{"formula": "Hf2HgSrO6", "sg": "R32", "xc": "HSE06", "computed band gap [eV]": 3.20}
{"formula": "SrCaSn", "sg": "Pnma", "case": "start: r²SCAN", "xc": "GW (G₀W₀@r2SCAN)", "computed band gap [eV]": 0.85}